crystal; space group; method; remark; electron effective mass [m_e]
BCu2InSeTe3; P1, No. 1; GGA-PBEsol; -; 0.20
BaSrBeAs2; Cmc21; HSE12s+SOC; doubtful: the gap is so narrow that the bands may be inverted; 0.58
GeHfO8Si2; Cmmm, No. 65; r²SCAN; -; 0.50
In2Ga2AlAs5; I-4m2; r²SCAN; -; 0.05
Sr3SSe2; Immm; r²SCAN; doubtful; 0.40
CaSSeZn; P-4m2, No. 115; N12; -; 0.24
BiSbTe3; Pmn21; LDA; doubtful; 0.21
BeCdGe2P4; I-4, No. 82; HSE; -; 0.27
Al2Se5; C2/m, No. 12; rVV10; -; 0.23
BaS4SnSr; Ama2, No. 40; r²SCAN; -; 0.52
InAlGa2AsSb3; Pm; HSE; doubtful: the gap is so narrow that the bands may be inverted; 0.05
F5In4Li; I4/m, No. 87; GGA-PBEsol; -; 0.24
Ga4SSe2Te3; P1, No. 1; GGA-PBEsol; -; 0.16
BaBi2S4; R-3m, No. 166; LDA; -; 0.27
Rb2SiP2; Ibam; HLE17; -; 0.83
Hg3SSe3Te2Zn3; Cm, No. 8; r2SCAN+D3(BJ); -; 0.05